Simulation summary

Formula & Space group & Method & Result \\
\hline
U$_5$O$_{13}$ & P2/m, No. 10 & r2SCAN+rVV10 & elastic shear modulus 45 GPa; E 119 GPa \\
Tl2TeBr6 & P4/mnc & DFT-PBE & net spin moment 0.0 μB per atom \\